Compound; Symmetry; System; Theory; Remark; Maximum zone-center phonon frequency (no LO-TO splitting) [cm^-1]
In3Sc5N8; P3m1, trigonal; -; PET-OMAD-S+D3(BJ) (machine-learned potential); without LO-TO splitting; 622
Mg3Cd3Zn2S8; C2/m, monoclinic; -; PET-OMat-S (machine-learned potential); without LO-TO splitting; 315
MnFe2; P-3m1, trigonal; (0001) plane strained biaxially by -4.5%, remaining dimensions unchanged; PET-OMat-S (machine-learned potential); without LO-TO splitting; 268
Ni3Cu3Sn2; R3m, rhombohedral; -; MACE-MPA-0 (machine-learned potential); without LO-TO splitting; 206